With DFT-PBEsol, we obtain for FeIr8 (I4/mmm) (+2% equibiaxial strain in (001)) a volume per atom of 14 Å³/atom.

Calculations on CrRhF6 (P-31c) with DFT-HSE06 yield a magnetic moment of 0.4 μB per atom.